Computed values

crystal	symmetry	case	method	result
TaPd6Al	P4/mmm	-	TM	N(E) within ~0.2 eV of E_F 0.138 states/eV per atom
B3 ZnO	-	+4.5% uniaxial strain parallel to [001]	TM	elastic strain energy 4.078 meV/atom; applied uniaxial stress (σ > 0 for tension) 2.891 GPa
YPd	Cmcm	-	r2SCAN meta-GGA	N(E) within ~0.2 eV of E_F 0.651 states/eV per atom; avg. Fermi velocity v_F 4.958 10⁵ m/s
Hf3ZrNb2N6	P-6m2	-	r2SCAN meta-GGA	electron-phonon resistivity at 300 K 57 μΩ·cm